According to r²SCAN, NaYMgWO<sub>6</sub> (P2<sub>1</sub>) has a density of 6.05 g/cm³, an energy above competing phases of -14 meV/atom and a cohesive energy of 6.11 eV/atom.
According to r2SCAN+U, SrTi<sub>3</sub>O<sub>4</sub> (Ama2) has a density of 4.70 g/cm³ and an energy above competing phases of 99 meV/atom.
At the r²SCAN level, ZrSbN3 (R3c) shows a density of 6.80 g/cm³ and a cohesive energy of 5.01 eV/atom.
As measured, Al2O3 (phase not stated) has a density of 3.9 g/cm³ (alumina) and a cohesive energy of 6.428 eV per atom. At the r²SCAN level, Al2O3 (Cmc21) shows a density of 2.58 g/cm³, an energy above competing phases of 98 meV/atom and a cohesive energy of 6.35 eV/atom.
According to r2SCAN+rVV10, Bi<sub>2</sub>SnO<sub>4</sub> (P4<sub>2</sub>/mbc) has a density of 8.70 g/cm³, an energy above competing phases of 304 meV/atom, a cohesive energy of 4.05 eV/atom and a states at Fermi level of 0.40 per eV per atom.
At the r²SCAN level, RbBeSb (I4/mmm) shows a density of 2.66 g/cm³, an energy above competing phases of 274 meV/atom and a cohesive energy of 2.48 eV/atom.
At the r2SCAN+U level, CoIrO<sub>3</sub> (P-42<sub>1</sub>m) shows a density of 9.02 g/cm³, an energy above competing phases of 60 meV/atom and a states at Fermi level of 0.30 per eV per atom.
When Ge2Sb2Te5 (P-3m1) is measured, the density is 6.35 g/cm³ (trigonal, single crystal, X-ray density). According to r2SCAN+D4, hexagonal Ge<sub>2</sub>Sb<sub>2</sub>Te<sub>5</sub> (P-3m1) has a density of 6.30 g/cm³ and an energy above competing phases of 24 meV/atom.
Measurements on Cu2P2O7 (C2/c) find a density of 4.15 g/cm³. At the r2SCAN+rVV10 level, Cu<sub>2</sub>P<sub>2</sub>O<sub>7</sub> (P-1) shows a density of 4.07 g/cm³ and a cohesive energy of 5.03 eV/atom.
According to r2SCAN+rVV10, FeIn<sub>2</sub>Se<sub>3</sub>S (R-3m) has a density of 5.57 g/cm³, an energy above competing phases of 47 meV/atom and a cohesive energy of 3.64 eV/atom.
Measurements on SrPbO3 (Pnma) find a density of 7.79 g/cm³ (orthorhombic distorted perovskite). According to r2SCAN+rVV10, orthorhombic perovskite SrPbO<sub>3</sub> has a density of 7.80 g/cm³, an energy above competing phases of -36 meV/atom and a cohesive energy of 4.72 eV/atom.
At the r2SCAN+U level, BaFe<sub>2</sub>TiO<sub>6</sub> (Cm) shows a density of 5.49 g/cm³ and an energy above competing phases of 27 meV/atom.
According to r2SCAN+rVV10, Si<sub>3</sub>P<sub>4</sub> (P-3m1) has a density of 2.62 g/cm³ and a cohesive energy of 4.23 eV/atom.
At the r²SCAN level, ZrGa2 (Imma) (no spin) shows a density of 7.33 g/cm³, a cohesive energy of 4.43 eV/atom and a states at Fermi level of 0.149 per eV per atom.
According to r2SCAN+rVV10, Sc<sub>4</sub>As<sub>3</sub> (P4/nmm) has a density of 4.76 g/cm³, an energy above competing phases of 22 meV/atom, a cohesive energy of 5.11 eV/atom and a states at Fermi level of 0.26 per eV per atom.
According to r2SCAN+rVV10, IrSbTe<sub>4</sub> (P-3m1) has a density of 8.24 g/cm³, an energy above competing phases of 145 meV/atom, a cohesive energy of 3.50 eV/atom and a states at Fermi level of 0.48 per eV per atom.
According to r2SCAN+rVV10, RbLiMnTe2 (I-4m2) has a density of 4.44 g/cm³, an energy above competing phases of -25 meV/atom and a cohesive energy of 3.24 eV/atom.
According to r2SCAN+U, CsVF<sub>3</sub> (R3m) has a density of 4.90 g/cm³ and an energy above competing phases of -18 meV/atom.
At the r²SCAN level, La<sub>5</sub>Ru<sub>2</sub>Bi (I4/mcm) shows a density of 7.58 g/cm³, an energy above competing phases of 46 meV/atom, a cohesive energy of 4.86 eV/atom and a states at Fermi level of 0.79 per eV per atom.
According to r²SCAN, HfZr<sub>4</sub>C<sub>4</sub> (C2/c) has a density of 7.55 g/cm³, an energy above competing phases of -1 meV/atom, a cohesive energy of 7.59 eV/atom and a states at Fermi level of 0.25 per eV per atom.
At the r2SCAN+U level, BaLa<sub>2</sub>MnO<sub>6</sub> (P2<sub>1</sub>) shows a density of 6.49 g/cm³ and an energy above competing phases of 73 meV/atom.
According to r2SCAN+rVV10, HgGaTe<sub>2</sub>Cl (Cm) has a density of 5.73 g/cm³, an energy above competing phases of 48 meV/atom and a cohesive energy of 2.56 eV/atom.
According to r2SCAN+U, MnGeO<sub>2</sub>(BO<sub>3</sub>) (P2<sub>1</sub>/c) has a density of 4.56 g/cm³ and an energy above competing phases of 101 meV/atom.
According to r²SCAN, Fe<sub>6</sub>Ir<sub>2</sub>GaGe<sub>3</sub> (I-4m2) has a density of 10.85 g/cm³, a cohesive energy of 4.79 eV/atom and a states at Fermi level of 0.554 per eV per atom.
Experiment gives CuGa2O4 (spinel, Fd-3m) a density of 6.17 g/cm³ (X-ray density). At the r2SCAN+U level, CuGa2O4 (I41/amd) shows a density of 6.20 g/cm³ and an energy above competing phases of 51 meV/atom.
At the r²SCAN level, TiTa<sub>2</sub>AgZnSn<sub>2</sub>Ge (Pmm2) shows a density of 10.26 g/cm³, an energy above competing phases of 297 meV/atom, a cohesive energy of 4.38 eV/atom and a states at Fermi level of 0.43 per eV per atom.
According to r2SCAN+rVV10, ScIr<sub>2</sub>O<sub>7</sub> (P2<sub>1</sub>/c) (no spin) has a density of 8.06 g/cm³, a cohesive energy of 5.40 eV/atom and a states at Fermi level of 0.485 per eV per atom.
At the r2SCAN+rVV10 level, MgBeS<sub>2</sub> (Pmn2<sub>1</sub>) shows a density of 2.50 g/cm³, an energy above competing phases of 77 meV/atom and a cohesive energy of 4.36 eV/atom.
According to r²SCAN, Ni<sub>3</sub>Ir<sub>7</sub> (C2/m) has a density of 18.96 g/cm³, an energy above competing phases of 70 meV/atom, a cohesive energy of 6.33 eV/atom and a states at Fermi level of 0.95 per eV per atom.
According to r2SCAN+rVV10, MgWMo<sub>2</sub>Se<sub>6</sub> (P1) has a density of 6.87 g/cm³, an energy above competing phases of 176 meV/atom and a cohesive energy of 4.51 eV/atom.
At the r²SCAN level, CoAlB (Amm2) shows a density of 5.57 g/cm³, an energy above competing phases of 100 meV/atom, a cohesive energy of 5.09 eV/atom and a states at Fermi level of 0.31 per eV per atom.
According to r2SCAN+rVV10, InSbTe3 (R3m) has a density of 6.40 g/cm³, an energy above competing phases of 15 meV/atom and a cohesive energy of 2.85 eV/atom.